DFT results

ordered Hf₀.₅Zr₁.₅CN (Cm), (100) biaxial strain, ε = -1.5%
functional: DFT (PBE)
largest Zr–ligand distance in the first coordination shell: 2.339 Å
lattice strain Δd/d0 of the (100) planes: 0.902 %

Cd₃O₂Se (P-3m1)
functional: DFT (PBEsol)
average DOS within approximately ±0.2 eV of the Fermi level: 0.137 states/eV per atom